crystal	system	functional	remark	result
amorphous SiO2 with a surface OH density of 4.1 nm⁻²	gain peak (mostly the O-H stretch of hydrogen-bonded OH bonded to Si; the higher in wavenumber of 2 such) in the infrared difference spectrum (after less before, reacting groups only, field normal to the surface, 20 cm-1 line width) of the step O-H* + SiMe3(NMe2) → O-SiMe2(NMe2)* + CH4, 1.5 nm² cell	r²SCAN+rVV10	such values missed their lab check in r2SCAN+rVV10; one small patch, and a learned potential made the glass; noisy force constants; the product may have lower forms	harmonic wavenumber 3421 cm-1
Si(100)-(2×1):H with one H bonded to each Si of every dimer	band of the rock of CH3 bonded to Si (mixed with the antisymmetric Si-C stretch of CH3 bonded to Si; the 2nd highest in wavenumber of 3 such; 2 modes per cell) at the reacting site after the step Si-H* + SiMe3(NMe2) → Si-SiMe3* + HNMe2, 1.2 nm² cell	rev-vdW-DF2	the product may have lower forms	harmonic wavenumber (intensity-weighted mean) 729 cm-1